Calculated properties

Task: estimate the rev-vdW-DF2 result for the reaction N2H4* → NH2NH* + H* on Ru(10-15) precovered with 1.8 acac per nm² (1.69 nm² cell, acac: acetylacetonate) (remark: this method missed its lab check on clean surfaces' barriers).
Answer: forward activation barrier from the adsorbed reactant 0.86 eV and ETS − E(separately adsorbed products) 1.01 eV

Q: What does RPBE//rev-vdW-DF2 give for the splitting of surface-bound (CH3)2NNH2 into surface-bound CH3N(CH2)NH2 and one hydrogen adatom on rhodium (111) precovered with methylcyclopentadienyl at an areal density of 1.9 nm⁻² (1.57 nm² of surface per periodic cell) (remark: the reactant is unbound in this method, so this means little)?
A: The forward activation barrier from the adsorbed reactant is 0.90 eV.

Task: estimate the rev-vdW-DF2 result for the reaction Co(acac)2* → Co(acac)* + acac* on Si-terminated CoSi2(111) precovered with 6.1 Co per nm² (1.49 nm² cell, acac: acetylacetonate) (remark: this method missed its lab check on clean surfaces' barriers; the barrier may be too high, as the path starts above the reactants' lowest state).
Answer: forward activation barrier from the adsorbed reactant 0.88 eV, transition-state energy relative to the gas-phase reactant -2.33 eV and ΔΔE_TS (covered − clean, each vs. gas phase) -0.94 eV

Task: estimate the rev-vdW-DF2 result for the dissociation of adsorbed HCHO into adsorbed HCO and H on Si/Ti-terminated C54 TiSi2(131) (a < b < c setting) (remark: this method missed its lab check).
Answer: forward activation barrier from the adsorbed reactant 0.78 eV and transition-state energy relative to the gas-phase reactant -1.52 eV

Task: estimate the optB88-vdW//rev-vdW-DF2 result for cleavage of AlClF2* into AlClF* + F* on a D0₂₃ ZrAl3(110) slab terminated by Al (remark: the same calculation in rev-vdW-DF2 missed its lab check).
Answer: forward activation barrier from the adsorbed reactant 0.52 eV and transition-state energy relative to the gas-phase reactant -1.82 eV

Task: estimate the r2SCAN+rVV10//rev-vdW-DF2 result for the reaction N2H4* → 2 NH2* on Mo(321) precovered with 3.6 N(CH3)2 per nm² (1.11 nm² cell) (remark: the same calculation in rev-vdW-DF2 missed its lab check on clean surfaces' barriers).
Answer: forward activation barrier from the adsorbed reactant 0.50 eV, ETS − E(separately adsorbed products) 4.02 eV and ΔΔE_TS (covered − clean, each vs. gas phase) 1.03 eV

Task: estimate the optB88-vdW//rev-vdW-DF2 result for the reaction Al(dmap)(CH3)* → Al(dmap)* + CH3* on Al/Ni-terminated NiAl(110) precovered with 3.2 Al(CH3) per nm² (0.94 nm² cell, dmap: 1-dimethylamino-2-propoxide) (remark: the same calculation in rev-vdW-DF2 missed its lab check on clean surfaces' barriers).
Answer: forward activation barrier from the adsorbed reactant 1.13 eV, ETS − E(separately adsorbed products) 0.41 eV and ΔΔE_TS (covered − clean, each vs. gas phase) -0.04 eV

Q: What does optB88-vdW//rev-vdW-DF2 give for Cl elimination from adsorbed Si2Cl6 to adsorbed SiCl2SiCl3 on Si-terminated Mo3Si(110) already carrying 7.4 Cl/nm² (1.35 nm² of surface per periodic cell) (remark: the same calculation in rev-vdW-DF2 missed its lab check on clean surfaces' barriers; the barrier may be too high, as the path starts above the reactants' lowest state; the layer rearranges into a higher form than its reference, and a lower one may exist)?
A: The forward activation barrier from the adsorbed reactant is 2.24 eV and the transition-state energy relative to the gas-phase reactant is 1.59 eV.

Task: estimate the optB88-vdW//rev-vdW-DF2 result for the surface reaction RhCl(CO)2* → Rh(CO)2* + Cl* over MnP-structured RhSi(011), Si-terminated, axes b < a < c, with a preadsorbed Rh density of 20.2 per nm² (1.58 nm² of surface per periodic cell) (remark: the same calculation in rev-vdW-DF2 missed its lab check on clean surfaces' barriers; the surface itself rearranges; an adsorbed state may be short-lived; it may split as it lands).
Answer: forward activation barrier from the adsorbed reactant 0.11 eV

Task: estimate the r2SCAN+rVV10//rev-vdW-DF2 result for Ir(CH2CHCH2)(CO)3* → Ir(CH2CHCH)(CO)3* + H* on Ir(111) precovered with 5.6 NH/nm² (1.61 nm² of surface per periodic cell) (remark: the same calculation in rev-vdW-DF2 missed its lab check on clean surfaces' barriers; a bond is so stretched that an adsorbate may be little more than its pieces; a ligand is bound by another atom than usual; the layer rearranges into a higher form than its reference, and a lower one may exist; an adsorbed state may be short-lived; the layer has a lower arrangement that the search missed; the barrier may be far too high, as the path may not begin at the reactant's lowest pose; the search may have missed a lower arrangement of the layer).
Answer: forward activation barrier from the adsorbed reactant 0.76 eV

Q: What does r2SCAN+rVV10//rev-vdW-DF2 give for the reaction SiH2Cl2* → SiHCl2* + H* on Si-terminated PtSi(011) (axes b < a < c) precovered with 3.8 CH2CHCH2 per nm² (1.58 nm² of surface per periodic cell) (remark: the same calculation in rev-vdW-DF2 missed its lab check on clean surfaces' barriers)?
A: The forward activation barrier from the adsorbed reactant is 0.84 eV, the ETS − E(separately adsorbed products) is 1.47 eV and the transition-state energy relative to the gas-phase reactant is 0.39 eV.

Task: estimate the optB88-vdW//rev-vdW-DF2 result for the reaction CH3Cl* → CH3* + Cl* on Al/Cu-terminated η2-CuAl(001) (axes b < c < a) (remark: the same calculation in rev-vdW-DF2 missed its lab check).
Answer: forward activation barrier from the adsorbed reactant 0.43 eV and transition-state energy relative to the gas-phase reactant -0.05 eV

Q: What does r2SCAN+rVV10//rev-vdW-DF2 give for the reaction AlFI* → AlI* + F* on Al-terminated Ni2Al3(10-11) (remark: the same calculation in rev-vdW-DF2 missed its lab check)?
A: The forward activation barrier from the adsorbed reactant is 0.24 eV.

Task: estimate the rev-vdW-DF2 result for the reaction Cu(cyclo[CCH2CH2CHCHCH2CH2CH])(hfac)* → Cu(hfac)* + cyclo[CCH2CH2CHCHCH2CH2CH]* on Al/Cu-terminated θ-CuAl2(101) (hfac: hexafluoroacetylacetonate) (remark: this method missed its lab check; the saddle has no imaginary mode on a rigid slab; the barrier may be too low, as DFT didn't follow the whole path).
Answer: forward activation barrier from the adsorbed reactant 0.28 eV

Q: What does optB88-vdW//rev-vdW-DF2 give for SiBr4* dissociation to SiBr3* and Br* on Mo/Si-terminated t-MoSi2(110) (remark: the same calculation in rev-vdW-DF2 missed its lab check; the barrier may be too low, as DFT didn't follow the whole path)?
A: The forward activation barrier from the adsorbed reactant is 0.32 eV and the transition-state energy relative to the gas-phase reactant is -2.23 eV.

Q: What does RPBE//rev-vdW-DF2 give for Al(Me-amd)(CH3)2(a) → Al(CH3)2(a) + Me-amd(a) over RuAl(110) with Al/Ru termination (Me-amd: N,N'-dimethylacetamidinate) (remark: further bonds break past the saddle)?
A: The forward activation barrier from the adsorbed reactant is 0.04 eV and the transition-state energy relative to the gas-phase reactant is 0.08 eV.